Computed values

HSE06+D3 predicts that rhombohedral ordered K2SnSbBr0.5Cl0.5 (space group R3m) has a magnetic moment of 0.00 μ_B/atom.